We ran harmonic transition-state theory on optB88-vdW//rev-vdW-DF2 on the reaction Ir(acac)* + O* → Ir* + CH3C(O)2CHC(CH3)O* on Ir(100) (acac: acetylacetonate) (remark: the same calculation in rev-vdW-DF2 missed its lab check on barriers) and found that its common logarithm of the rate constant of the forward reaction in s⁻¹ per site, at 200 °C and unit coverages is -3.0, its common logarithm of the rate constant of the forward reaction in s⁻¹ per site, at 300 °C and unit coverages is -0.1, its common logarithm of the rate constant of the forward reaction in s⁻¹ per site, at 400 °C and unit coverages is 1.9 and its log10 of the reverse reaction rate per site in s⁻¹ at unit coverages and 300 °C is 5.1.
When the transfer of one hydrogen atom from Si3H8* to the surface, leaving SiH3SiHSiH3*, on Cl-modified NiSi(111) (Ni/Si-terminated, 6.9 preadsorbed Cl/nm²) (A = 1.16 nm²) is calculated with harmonic transition-state theory on optB88-vdW//rev-vdW-DF2 (remark: the same calculation in rev-vdW-DF2 missed its lab check on clean surfaces' barriers; an adsorbed state may be short-lived; no saddle was found on the path), the log10 of the rate constant of the forward reaction in s⁻¹ at 200 °C is 2.2, the log10 of the rate constant of the forward reaction in s⁻¹ at 300 °C is 4.0 and the log10 of the rate constant of the forward reaction in s⁻¹ at 400 °C is 5.2.
When the conversion of surface-bound CH3OH to surface-bound CH2OH and one H adatom on Mo(321) with acac preadsorbed at an areal density of 1.8 nm⁻² (1.67 nm² cell, acac: acetylacetonate) is calculated with harmonic transition-state theory on RPBE//rev-vdW-DF2 (remark: the layer has a lower arrangement that the search missed), the log10 of the rate constant of the forward reaction in s⁻¹ at 200 °C is 3.9, the log10 of the rate constant of the forward reaction in s⁻¹ at 300 °C is 5.4, the log10 of the rate constant of the forward reaction in s⁻¹ at 400 °C is 6.5 and the log10 of the reverse reaction rate per site in s⁻¹ at unit coverages and 300 °C is 4.6.
We ran harmonic transition-state theory on r2SCAN+rVV10//rev-vdW-DF2 on the reaction Rh(EtCp)(cod)* + O* → Rh(EtCp)* + cyclo[CH(O)CH2CH2CHCHCH2CH2CH]* on Rh(100) (cod: 1,5-cyclooctadiene) (remark: the same calculation in rev-vdW-DF2 missed its lab check on barriers; an adsorbed state has a lower form, perhaps behind a barrier; only an estimate, as no saddle converged) and found that its common logarithm of the rate constant of the forward reaction in s⁻¹ per site, at 200 °C and unit coverages is -21.8, its common logarithm of the rate constant of the forward reaction in s⁻¹ per site, at 300 °C and unit coverages is -15.7 and its common logarithm of the rate constant of the forward reaction in s⁻¹ per site, at 400 °C and unit coverages is -11.4.